Simulation summary

At the transition-state theory on rev-vdW-DF2//r2SCAN+rVV10 level, GaCl3 adsorbed on a full inhibitor layer of butanethiol (bound by BuSH → C4H9S* + ½ H2; 5.9 per nm²) on bare Mo(110) surface (supercell area 1.54 nm², p_gas = 10 Pa) (remark: not checked against measurements; with estimated vibrations) shows a common logarithm of the fraction of sites occupied by the intact molecule at equilibrium at 250 °C, disregarding reactions of -9.7.
At the transition-state theory on optB88-vdW//r2SCAN+rVV10 level, AlCl3 adsorbed on bare Cu(111) (0.88 nm² cell, gas at 10 Pa) (remark: not checked against measurements) shows a common logarithm of the fraction of sites occupied by the intact molecule at equilibrium at 250 °C, disregarding reactions of -0.5.
At the transition-state theory on rev-vdW-DF2//r2SCAN+rVV10 level, HfI4 adsorbed on a full inhibitor layer of trimethoxy(propyl)silane (bound by Si(nPr)(OMe)3 → SiC5H13O2* + CH2O* + ½ H2; 2.0 per nm²) on bare W(110) surface (supercell area 1.48 nm², p_gas = 10 Pa) (remark: not checked against measurements; with estimated vibrations) shows a common logarithm of the fraction of sites occupied by the intact molecule at equilibrium at 250 °C, disregarding reactions of -8.6.
According to transition-state theory on rev-vdW-DF2//r2SCAN+rVV10, tetrakis(dimethylamido)zirconium adsorbed on amorphous Si3N4 with 4.3 NH2 and 4.3 NH per nm² (1.16 nm² cell, gas at 10 Pa) (remark: not checked against measurements; one patch of a glass that a learned potential made; the slab has a lower form) has a common logarithm of the fraction of sites occupied by the intact molecule at equilibrium at 250 °C, disregarding reactions of -8.2.
According to transition-state theory on optB88-vdW//r2SCAN+rVV10, WF6 adsorbed on a full inhibitor layer of bis(dimethylamino)dimethylsilane (bound by SiMe2(NMe2)2 + H* → SiC4H12N* + C2H7N; 2.1 per nm²) on amorphous SiO2 with 4.1×10¹⁴ OH/cm² (supercell area 1.45 nm², p_gas = 10 Pa) (remark: not checked against measurements; one patch of a glass that a learned potential made; the slab has a lower form; with estimated vibrations) has a common logarithm of the fraction of sites occupied by the intact molecule at equilibrium at 400 °C, disregarding reactions of -8.2.
At the transition-state theory on r2SCAN+rVV10 level, HfCl4 adsorbed on a full inhibitor layer of trimethoxy(propyl)silane (bound by Si(nPr)(OMe)3 + H* → SiC5H13O2* + CH4O; 1.8 per nm²) on TiN(111) capped by 1 ML O in the next-layer N positions, with one in three O bearing H (supercell area 1.62 nm², p_gas = 10 Pa) (remark: not checked against measurements; with estimated vibrations) shows a common logarithm of the fraction of sites occupied by the intact molecule at equilibrium at 250 °C, disregarding reactions of -7.5.
According to transition-state theory on HSE06-D3(BJ)//r2SCAN+rVV10, H2 adsorbed on a full inhibitor layer of ethanol (bound by EtOH + OH* → C2H5O* + H2O; 5.4 per nm²) on amorphous Al2O3 with 7.2×10¹⁴ OH/cm² (supercell area 1.11 nm², p_gas = 10 Pa) (remark: r2SCAN+rVV10 missed its lab check on layers' densities and losses; one patch of a glass that a learned potential made; the reference surface relaxed to a lower form; the slab has a lower form) has a common logarithm of the fraction of sites occupied by the intact molecule at equilibrium at 250 °C, disregarding reactions of -8.9.
According to transition-state theory on r2SCAN+rVV10, dicarbonyl(cyclopentadienyl)(ethyl)ruthenium adsorbed on a full inhibitor layer of acetic acid (bound by AcOH → C2H3O2* + ½ H2; 7.6 per nm²), less one molecule per cell, on bare Ru(0001) surface (supercell area 1.57 nm², p_gas = 10 Pa) (remark: not checked against measurements; with estimated vibrations) has a common logarithm of the fraction of sites occupied by the intact molecule at equilibrium at 250 °C, disregarding reactions of -9.9.
At the transition-state theory on r2SCAN+rVV10 level, (dimethylamino)trimethylsilane adsorbed on monoclinic HfO2(-111) hydroxylated to 2.3 OH/nm² at terminal sites and 2.3 OH/nm² at bridging sites (supercell area 1.31 nm², p_gas = 10 Pa) (remark: not checked against measurements) shows a common logarithm of the fraction of sites occupied by the intact molecule at equilibrium at 250 °C, disregarding reactions of -4.9.